* layer of adsorbed I atoms on Mo/Si-terminated tetragonal MoSi2(110), lateral cell area: 1.25 nm²: RPBE//rev-vdW-DF2 (remark: not checked against measurements; the surface itself rearranges) mean energy of formation per adsorbate from I2(g) at 8.0 per nm² -0.61 eV
* the gas-phase reaction RhCp(CO)2 → RhCp(CO) + CO: a collision-limit estimate on ωB97M-V//PBE0-D3(BJ) (remark: not checked against measurements; a ground state's spin is unsure) log10 of the upper limit to the high-pressure-limit rate constant (s⁻¹) at 200 °C -5.1, log10 of the upper limit to the high-pressure-limit rate constant (s⁻¹) at 300 °C -1.1, log10 of the upper limit to the high-pressure-limit rate constant (s⁻¹) at 400 °C 1.8
* O–Ir pair (neutral atoms, isolated), lowest electronic state found, head-on collision, vs. center-of-mass energy: scalar-relativistic CCSD(T) (remark: not checked against measurements) distance of closest approach at 300 eV 0.683 Å, distance of closest approach at 1000 eV 0.486 Å, distance of closest approach at 3000 eV 0.3297 Å
* amorphous Al2O3 with 7.2 OH per nm², carrying the product of O-H* + MoOCl4 → O-MoOCl3* + HCl, reaction MoOCl3* + H2 → MoHCl3(OH)*, 1.11 nm² cell: rev-vdW-DF2//r2SCAN+rVV10 (remark: not checked against measurements; one patch of a glass that a learned potential made; the slab has a lower form) ETS − EIS, with the adsorbed state as initial state (IS) 1.92 eV, transition-state energy relative to the separated reactants 1.82 eV, energy of the adsorbed products relative to the separated reactants, with surface annealing 0.43 eV
* decomposition of adsorbed SiH3OC(CH3)(CHC(CH3)(O)) to adsorbed acetylacetonate and adsorbed SiH3 on the ruthenium/silicon-terminated (110) face of RuSi in the CsCl structure, acac: acetylacetonate: r2SCAN+rVV10//rev-vdW-DF2 (remark: the same calculation in rev-vdW-DF2 missed its lab check; it probably has a faster way to split) TS energy vs. gas-phase reactant -1.48 eV
* HNMe2 adsorbed on Si(100)-(2×1), with one Cl on each dimer atom, coverage 0.85 per nm², intact: ωB97M-V//r2SCAN+rVV10 (remark: not checked against measurements) adsorbate binding energy Eb (more negative = stronger binding) -0.28 eV
* bond scission of adsorbed RhCl(CO)2 that gives Rh(CO)2* and Cl* on rhodium (111): rev-vdW-DF2 (remark: this method puts whole depositions too far uphill) reaction energy relative to isolated adsorbed species, without coadsorbate interactions -0.25 eV
* the reaction SiH3Br* → SiH2Br* + H* on Mo(111): r2SCAN+rVV10//rev-vdW-DF2 (remark: the same calculation in rev-vdW-DF2 missed its lab check; it probably has a faster way to split) activation energy from the adsorbed reactant 0.04 eV, TS energy vs. gas-phase reactant -2.29 eV
* lanthanum ruthenium arsenide LaRu2As2 in No. 139, at the r2SCAN equilibrium geometry: HSE06 + Boltzmann transport with a constant mean free path (remark: the same calculation in r2SCAN missed its lab check; so anisotropic that a polycrystal's value can lie far from the mean) weak-field ordinary Hall coefficient at 295 K with the magnetic field along the a axis 2.03 ×10⁻¹⁰ m³/C, ordinary weak-field Hall coefficient at 295 K with the field along the c axis (negative for electron-like carriers) -4.63 ×10⁻¹⁰ m³/C, ordinary Hall coefficient R0 in the weak-field limit at 295 K, averaged over directions (negative for electron-like carriers) -0.190 ×10⁻¹⁰ m³/C
* bare NiAl(110), Hf atom (bonded to 3 N and 5 C) of intact adsorbed HfCp(NMe2)3, coverage 1.08 per nm²: r2SCAN+rVV10 minimum bond distance r_min(Hf–N) 2.00 Å, largest bonded Hf–N distance 2.28 Å, minimum bond distance r_min(Hf–C) 2.48 Å, largest bonded Hf–C distance 2.52 Å, height h above the top non-H atom of the adsorbate-free slab 4.1 Å
* aqueous acid–base equilibrium C6H10N3O2⁺ ⇌ H⁺ + C6H9N3O2, ligand, in any protonation state: L-histidinate: PBE0-D3(BJ)/SMD//B3LYP-D4 with 12 explicit outer waters (remark: the method's mean absolute error on like measurements is 1.6 log units) acid ionization constant (pK_a) at 25 °C 5.6
* 3C-carborundum in No. 216, Ga dopant on a Si site (Ga_Si): DD-RSH-CAM (remark: this charge state isn't settled) r_min(Ga–C), charge state q = 0 1.98 Å, distance of the Ga atom from the lattice site, charge 0 0.04 Å, r_min(Ga–C), charge state q = -1 2.01 Å, distance of the Ga atom from the lattice site, charge -1 0.00 Å
* C solute atom in the Σ7 (321)/[-111] symmetric tilt GB in face-centred cubic Ir, 1 solute atom per 0.83 nm²: DFT (r2SCAN) (remark: this method missed its lab check) segregation energy from interstitial solution in bulk iridium to the energetically most favourable site (negative if bound) -1.45 eV
* initially clean, siloxane-terminated α-quartz SiO2(0001) surface after adsorption of 4.9 HF molecules per nm², removal of one surface atom as H2O(g), A = 1.44 nm² per surface cell: HSE06//r2SCAN+rVV10 (remark: not checked against measurements; a rebuilt layer, which a real surface needn't reach; an upper bound) energy cost of removal at the easiest site found, with any ligands abstracted from the surface 1.11 eV
* Kr–Zr pair (neutral atoms, isolated), positive sign corresponds to δ+ on Zr, lowest electronic state obtained: scalar-relativistic r2SCAN dipole moment μ at an interatomic distance of 1.3 Å -0.48 D, dipole moment μ at an interatomic distance of 1.4 Å -0.13 D, dipole moment μ at an interatomic distance of 1.5 Å -0.05 D, dipole moment μ at an interatomic distance of 1.6 Å -0.15 D, dipole moment μ at an interatomic distance of 1.8 Å -1.13 D, dipole moment μ at an interatomic distance of 2 Å -1.68 D
* In2O3 (amorphous), O atom (bonded to 4 In; to 3 In without the defect; 3.78 Å from the defect) at an O vacancy holding two H (charge 0; as two H on metals; the missing O was bonded to 4 In; nearest metals In at 1.8 Å, In at 2.4 Å, In at 2.5 Å, In at 3.1 Å and In at 3.7 Å): HSE06 on r2SCAN geometries (remark: such values missed their lab check; a learned potential made the glass) ¹⁷O QCC (C_Q) -1.81 MHz
* C–Tl pair (neutral atoms, isolated), lowest electronic state found, head-on collision, vs. center-of-mass energy: scalar-relativistic MP2 (remark: not checked against measurements) distance of closest approach at 300 eV 0.672 Å, distance of closest approach at 1000 eV 0.4612 Å, distance of closest approach at 3000 eV 0.3053 Å
* SiGe (space group F-43m) doped with 2.2×10²⁰ cm⁻³ Ga occupying 0.926% of the Si sublattice, ordered alloy, neutral dopants in a periodic supercell, undoped r2SCAN lattice parameters, without SOC: TASK on r2SCAN geometries (remark: not checked against measurements) number of free holes contributed by each dopant atom 1
* bare Cu(100) surface, ordered monolayer of the thiol C18H38S (R-SH → RS* + ½ H2, R = octadecyl), 3.94 × 10¹⁴ molecules/cm², 1 per cell: optB88-vdW on rev-vdW-DF2 geometries (remark: not checked against measurements; without the metal adatoms that real thiolates bind) reaction energy per molecule relative to the uncoated surface and gas-phase molecules (negative = favorable) -3.50 eV
* reaction cyclo[C(CH2CH3)CH2CH2CHCH]* → EtCpH* + H* on Al/Co-terminated CoAl(110), EtCpH: 1-ethylcyclopentadiene: harmonic transition-state theory on optB88-vdW//rev-vdW-DF2 (remark: the same calculation in rev-vdW-DF2 missed its lab check on barriers) log₁₀ of the forward rate constant kf (s⁻¹) at 200 °C 7.8, log₁₀ of the forward rate constant kf (s⁻¹) at 300 °C 8.7, log₁₀ of the forward rate constant kf (s⁻¹) at 400 °C 9.3, log10 kb (s⁻¹ per site, unit coverages) at 300 °C 2.9
* clean TiC(100) surface, surface C atom (bonded to 6 Ti; 2.2 Å below the surface's top heavy atom; one of 13 alike): r2SCAN on r2SCAN+rVV10 geometries ground-state partial charge on C from Bader analysis -1.78 e, net Bader charge of the core-ionized carbon atom, core-hole charge included -1.75 e
* aqueous-phase conversion of [GeCl3(OH)2]⁻ to [GeCl3(OH)3]²⁻ that consumes H2O and liberates H⁺: LC-ωPBE-D3(BJ)/SMD//B3LYP-D4 with no outer waters and a literature proton hydration energy (remark: the same calculation in ωB97M-V/SMD missed its lab check; the method's mean absolute error on like measurements is 4.1 log units) acid ionization constant (pK_a) at 25 °C 15.6
* T-phase (P4mm) KNbO3 (001) layer between two grounded Rh (001) contacts, 17 cation planes thick, ending in NbO2, fcc Rh strained to fit the film, abrupt single-domain model: LDA on r2SCAN+rVV10 geometries (remark: the same calculation in HSE06 missed its lab check; sensitive to the k-mesh; carriers spilled into the film in r2SCAN+rVV10, so barriers and fields reflect a pinned band edge, not the interface) n-type SBH (polarization away from the interface) 0.06 eV, Φn (P pointing toward the interface) -0.51 eV, hole barrier height for polarization directed away from the interface 1.46 eV, hole SBH at the interface on the head side of the polarization vector 2.03 eV
* gaseous SiClI, name: chloroiodosilylene: ωB97M-V//ωB97X-D3(BJ) first vertical ionization energy 9.38 eV, IP_ad 9.12 eV
* 0.25 ML O(hcp)/Ru(0001)-(2×2), C atom (bonded to 2 H, O and C; one of 4 alike) of intact adsorbed Si(OEt)4, 0.99 nm⁻² coverage: RPBE ΔSCF on r2SCAN+rVV10 geometries (remark: its lab check passed, but had no case like this; the hole is probably overscreened in this small cell) C 1s BE (vs. EF, one-point calibration to experiment) 286.30 eV
* gas-phase reaction Zn(iPr-amd)(C2H5) → Zn(iPr-amd) + C2H5, iPr-amd: N,N'-diisopropylacetamidinate: PBE0-D3(BJ) (remark: not checked against measurements) ΔH_298K of reaction 273.4 kJ mol⁻¹, ΔS_rxn (298 K, 1 bar) 188 J/(mol K)
* wurtzite GaN with Lu on 16.7% of the cation sites, (0001) film at +3% biaxial strain, one quasi-random Ga40Lu8N48 cell, single domain: DFT (PBEsol) (remark: not checked against measurements) elastic tensor component C11 251 GPa, elastic tensor component C12 97 GPa, elastic tensor component C13 97 GPa, elastic tensor component C33 231 GPa, elastic tensor component C44 85 GPa
* amorphous In-Ga-Zn oxide (In:Ga:Zn = 4:1:1), In atom (bonded to 6 O at 2.15 to 2.31 Å), defect-free, quenched sample 1: HSE06 on r2SCAN geometries (remark: such values missed their lab check, which had only other elements; a learned potential made the glass) quadrupole coupling constant C_Q of ¹¹⁵In -174 MHz
* substrate-free Hf0.5Zr0.5O2 film with a thickness of 6 cation layers, cut parallel to the (001) plane of the polar Pca21 crystal, polar axis c, Hf and Zr in alternate planes, with 1 × (O²⁻ added on the positive face and O²⁻ taken off on the negative face) per 26 Å² cell, faces named by its polarization as cut: PBEsol on r2SCAN+rVV10 geometries (remark: not checked against measurements; the film left that phase as it relaxed, and what it became depends on the search; rough, as the bare film leaves this phase) energy change ΔE on adding charges to the faces of the bare film, per pair (negative if exothermic) -0.457 eV
* I loss from SiH2I2* to give SiH2I* and I* on Si-terminated C49-TiSi2(021) (a axis shortest, b axis longest): rev-vdW-DF2 (remark: not checked against measurements) reaction energy relative to isolated adsorbed species, without coadsorbate interactions -1.62 eV
* hydrogen-terminated diamond (111) surface with one H on each surface C, band of the symmetric Mo-O stretch of O bonded to Mo (one mode per cell) at the reacting site after the step C-H* + MoO2Cl2 → C-MoO2Cl* + HCl, A_cell = 0.9 nm²: DFT (PBEsol) (remark: the product may have lower forms) harmonic normal-mode frequency 1001 1/cm
* low-density amorphous InGaZnO4 (4.75 g/cm³), In atom (bonded to 5 O; to 6 O without the defect; 2.61 Å from the defect) at interstitial H (charge -1; as a hydroxyl; nearest metals Zn at 2.5 Å, In at 2.6 Å, Zn at 2.6 Å, In at 3.0 Å and Zn at 3.0 Å): DFT (r2SCAN) (remark: such values missed their lab check, which had only other elements; a learned potential made the glass; it may ionize in a larger cell; metals trap two of the electrons, and in HSE06 such forms are almost never as stable as charge +1) quadrupole coupling constant C_Q of ¹¹⁵In -245 MHz, EFG asymmetry parameter η 0.70